CrB4 [Immm], +0.8% uniaxial strain along [100] | DFT-LDA | density of states within about 0.2 eV of the Fermi level: 0.106 states/eV per atom | energy relative to the unstrained cell: 0.643 meV/atom | uniaxial stress, positive in tension: 3.659 GPa